DFT results

compound  system  theory  remark  electron injection barrier at the electrode from which the polarization points away [eV]  electron Schottky barrier height with polarization pointing toward the interface [eV]  hole barrier Φ<sub>h</sub> at the interface with negative bound polarization charge [eV]  hole injection barrier at the electrode to which the polarization points [eV]
tetragonal-phase (P4mm) PbZr<sub>0.5</sub>Ti<sub>0.5</sub>O<sub>3</sub>(001) with MoO<sub>2</sub>-terminated SrMoO<sub>3</sub>(001) top and bottom contacts shorted together  17 cation planes thick, ending in PbO, ordered alloy, cubic perovskite SrMoO3 strained to fit the film, abrupt single-domain model  RPBE on r2SCAN+rVV10 geometries  the same calculation in HSE06 missed its lab check; sensitive to spin; carriers spilled into the film in r2SCAN+rVV10, so barriers and fields reflect a pinned band edge, not the interface  0.70  -0.40  1.81  2.90
a shorted capacitor of polar (Pca21) Hf0.5Zr0.5O2 (001) between Mo(110) electrodes  8 cation planes thick, ordered alloy, bcc Mo strained to fit the film, abrupt single-domain model, polarization counted from cubic fluorite, with W in place of all the outermost cations and 1 O added for each outermost cation at its top interface, polarized away from the top interface  PBEsol on r2SCAN+rVV10 geometries  the same calculation in HSE06 missed its lab check; the film became distorted at an interface  1.92  1.22  2.14  2.84
ferroelectric Pca2_1 Hf<sub>0.5</sub>Zr<sub>0.5</sub>O<sub>2</sub>(001) film sandwiched between Ti-terminated TiN(111) electrodes under short-circuit conditions  8 cation planes thick, ordered alloy, rock-salt TiN strained to fit the film, abrupt single-domain model, polarization counted from cubic fluorite, with 1/6 O removed for each outermost cation at its top interface, polarized toward the top interface  HSE06 band edges on the r2SCAN+rVV10 line-up  this method missed its lab check; a band edge is near the Fermi level in r2SCAN+rVV10, so carriers may spill into the film  1.27  0.71  4.48  5.04
wurtzite ZnO(0001) capacitor with short-circuited Al(111) electrodes  8 cation planes thick, fcc Al strained to fit the film, single domain  PBEsol with a finer k-mesh on r2SCAN+rVV10 geometries  the same calculation in HSE06 missed its lab check; an electrode reconstructed; an interface reacted; sensitive to the k-mesh; carriers spilled into the film in r2SCAN+rVV10, so barriers and fields reflect a pinned band edge, not the interface  -0.75  -0.67  1.45  1.37
a shorted capacitor of tetragonal (P4mm) PbTiO3 (001) between Pt(001) electrodes  13 cation planes thick, ending in TiO2, fcc Pt strained to fit the film, abrupt single-domain model  r2SCAN+rVV10  the same calculation in HSE06 missed its lab check; a band edge is near the Fermi level in r2SCAN+rVV10, so carriers may spill into the film  0.80  0.27  1.22  1.75
shorted capacitor of polar (Pca21) Hf0.5Zr0.5O2 (001) on W(110) and under Mo(110)  8 cation planes thick, ordered alloy, bcc W and bcc Mo strained to fit the film, abrupt single-domain model, polarization counted from cubic fluorite, polarized away from the top interface  PBEsol on r2SCAN+rVV10 geometries  the same calculation in HSE06 missed its lab check; sensitive to the k-mesh  1.44  1.56  2.60  2.49
wurtzite-type Al<sub>0.75</sub>Sc<sub>0.25</sub>N(0001) capacitor with Zr-terminated ZrN(111) electrodes at zero bias  8 cation planes in the film, cation-ordered with zigzag chains of the minority species, lattice mismatch taken up by straining the rock-salt ZrN, sharp-interface monodomain model  r2SCAN+rVV10  the same calculation in HSE06 missed its lab check; a band edge is near the Fermi level in r2SCAN+rVV10, so carriers may spill into the film  0.26  1.47  3.98  2.77
W/o-Hf<sub>0.5</sub>Zr<sub>0.5</sub>O<sub>2</sub>/W stack in short circuit ((001)-oriented Pca2_1 film, (110)-oriented metal)  8 cation planes thick, ordered alloy, bcc W strained to fit the film, abrupt single-domain model, polarization counted from cubic fluorite, with 1/2 O added and 1/2 H added for each outermost cation at its top interface, polarized away from the top interface  PBEsol with a finer k-mesh on r2SCAN+rVV10 geometries  the same calculation in HSE06 missed its lab check  1.41  1.62  2.63  2.42
metal–ferroelectric–metal stack (P4mm BaTiO<sub>3</sub> (001) film, TiC (001) electrodes, short-circuited)  16 cation planes thick, ending in TiO2 below and BaO above, rock-salt TiC strained to fit the film, abrupt single-domain model, polarized toward the top interface  PBEsol with a finer k-mesh on r2SCAN+rVV10 geometries  the same calculation in HSE06 missed its lab check; the electrode is strained by up to 8.2%; a band edge may be pinned at the Fermi level  0.70  0.23  1.12  1.58
shorted BaTiO<sub>3</sub>-based FeCAP (P4mm phase, (001) orientation) with Pt(001) electrodes  25 cation planes thick, ending in TiO2, fcc Pt strained to fit the film, abrupt single-domain model  TASK on r2SCAN+rVV10 geometries  the same calculation in HSE06 missed its lab check; carriers spilled into the film in r2SCAN+rVV10, so barriers and fields reflect a pinned band edge, not the interface  0.49  -0.25  2.12  2.86
wurtzite Al<sub>0.67</sub>Sc<sub>0.33</sub>N(0001) capacitor with short-circuited Pt(111) electrodes  8 cation planes thick, ordered alloy with zigzag chains of the rarer cation, fcc Pt strained to fit the film, abrupt single-domain model, with 2/3 N added for each outermost cation at its top interface, polarized toward the top interface  TASK on r2SCAN+rVV10 geometries  the same calculation in HSE06 missed its lab check  2.30  2.72  1.65  1.22
Ru/o-Hf<sub>0.5</sub>Zr<sub>0.5</sub>O<sub>2</sub>/Ru stack in short circuit ((111)-oriented Pca2_1 film, (0001)-oriented metal)  6 cation layers, ordered alloy, hcp Ru strained to match the film, abrupt interfaces, single domain, P referenced to cubic fluorite, 1/4 extra O per outermost cation at the top interface, P pointing toward that interface  PBEsol on r2SCAN+rVV10 geometries  the same calculation in HSE06 missed its lab check  1.57  1.70  2.46  2.33
tetragonal-phase (P4mm) BaTiO<sub>3</sub>(001) with MoO<sub>2</sub>-terminated SrMoO<sub>3</sub>(001) top and bottom contacts shorted together  abrupt interfaces, cubic-phase perovskite SrMoO<sub>3</sub> strained to match a single-domain, BaO-terminated film of 17 cation planes  PBEsol on r2SCAN+rVV10 geometries  the same calculation in HSE06 missed its lab check; carriers spilled into the film in r2SCAN+rVV10, so barriers and fields reflect a pinned band edge, not the interface  0.16  -0.34  1.65  2.15
wurtzite-type Al<sub>0.67</sub>Sc<sub>0.33</sub>N(0001) capacitor with Rh-terminated RhAl(001) electrodes at zero bias  8-cation-layer monodomain film, minority cations ordered in zigzag chains, sharp interfaces, CsCl-structure RhAl electrodes strained to the film lattice  PBEsol on r2SCAN+rVV10 geometries  the same calculation in HSE06 missed its lab check; the electrode is strained by up to 5.3%  1.55  0.70  1.01  1.86
shorted BaTiO<sub>3</sub>-based FeCAP (P4mm phase, (001) orientation) with V(001) electrodes  17 cation planes thick, ending in BaO, bcc V strained to fit the film, abrupt single-domain model, polarity named as it started  HSE06 band edges on the r2SCAN+rVV10 line-up  this method missed its lab check; the electrode is strained by up to 5.9%; the film lost most of its polarization as it relaxed; carriers spilled into the film in r2SCAN+rVV10, so barriers and fields reflect a pinned band edge, not the interface; rough, as the potential in the film isn't linear  -0.04  -0.06  3.30  3.32
shorted BaTiO<sub>3</sub>-based FeCAP (P4mm phase, (001) orientation) with Ir(001) electrodes  16 cation planes thick, ending in TiO2 below and BaO above, fcc Ir strained to fit the film, abrupt single-domain model, polarized away from the top interface  RPBE on r2SCAN+rVV10 geometries  the same calculation in HSE06 missed its lab check; carriers spilled into the film in r2SCAN+rVV10, so barriers and fields reflect a pinned band edge, not the interface  -0.09  -0.23  1.98  2.13
w-GaN(0001) parallel-plate capacitor (RuAl(110) plates, shorted, V = 0)  8 cation planes in the film, lattice mismatch taken up by straining the CsCl-type RuAl, sharp-interface monodomain model  LDA on r2SCAN+rVV10 geometries  the same calculation in HSE06 missed its lab check; the electrode is strained by up to 7.6%; in GaN, electron barriers came out too high and hole barriers too low  0.70  1.06  1.27  0.91
wurtzite-type Zn<sub>0.67</sub>Mg<sub>0.33</sub>O(0001) capacitor with Ti-terminated TiN(111) electrodes at zero bias  t = 8 cation layers, cation-ordered alloy (minority species in zigzag chains), TiN (B1) strained to lattice-match the film, monodomain state  PBEsol with a finer k-mesh on r2SCAN+rVV10 geometries  the same calculation in HSE06 missed its lab check; the electrode is strained by up to 6.1%; an interface reacted; carriers spilled into the film in r2SCAN+rVV10, so barriers and fields reflect a pinned band edge, not the interface  -1.28  0.03  2.87  1.56
WSi<sub>2</sub>(001)/Pca2_1-Hf<sub>0.5</sub>Zr<sub>0.5</sub>O<sub>2</sub>(001)/WSi<sub>2</sub>(001) junction in short circuit with Si termination of both electrodes  8 cation planes thick, ordered alloy, tetragonal WSi2 strained to fit the film, abrupt single-domain model, polarization counted from cubic fluorite  PBEsol on r2SCAN+rVV10 geometries  the same calculation in HSE06 missed its lab check  1.28  1.83  2.78  2.23
shorted KNbO<sub>3</sub>-based FeCAP (P4mm phase, (001) orientation) with Ag(001) electrodes  17 cation planes thick, ending in NbO2, fcc Ag strained to fit the film, abrupt single-domain model, polarity named as it started  LDA on r2SCAN+rVV10 geometries  the same calculation in HSE06 missed its lab check; the film lost most of its polarization as it relaxed; sensitive to the k-mesh; carriers spilled into the film in r2SCAN+rVV10, so barriers and fields reflect a pinned band edge, not the interface; rough, as the potential in the film isn't linear  -0.51  -0.46  1.99  1.95
a shorted capacitor of polar (Pca21) ZrO2 (111) between Al(111) electrodes  6 cation planes thick, fcc Al strained to fit the film, abrupt single-domain model, polarization counted from cubic fluorite  TASK on r2SCAN+rVV10 geometries  the same calculation in HSE06 missed its lab check  1.12  1.27  4.00  3.84
shorted KNbO<sub>3</sub>-based FeCAP (P4mm phase, (001) orientation) with Rh(001) electrodes  17 cation planes thick, ending in KO, fcc Rh strained to fit the film, abrupt single-domain model  PBEsol with a finer k-mesh on r2SCAN+rVV10 geometries  the same calculation in HSE06 missed its lab check; a band edge is near the Fermi level in r2SCAN+rVV10, so carriers may spill into the film  0.62  0.06  0.93  1.49
metal–ferroelectric–metal stack (P4mm KNbO<sub>3</sub> (001) film, TiC (001) electrodes, short-circuited)  16 cation planes thick, ending in NbO2 below and KO above, rock-salt TiC strained to fit the film, abrupt single-domain model, polarized toward the top interface  HSE06 band edges on the r2SCAN+rVV10 line-up  this method missed its lab check; the electrode is strained by up to 8.1%; sensitive to the k-mesh; carriers spilled into the film in r2SCAN+rVV10, so barriers and fields reflect a pinned band edge, not the interface  0.32  -0.30  2.59  3.20
a shorted capacitor of tetragonal (P4mm) BaTiO3 (001) between Ru-ended RuAl(001) electrodes  16 cation planes thick, ending in TiO2 below and BaO above, CsCl-type RuAl strained to fit the film, abrupt single-domain model, polarized toward the top interface  TASK on r2SCAN+rVV10 geometries  the same calculation in HSE06 missed its lab check; the electrode is strained by up to 5.9%; carriers spilled into the film in r2SCAN+rVV10, so barriers and fields reflect a pinned band edge, not the interface  0.74  -0.13  1.87  2.74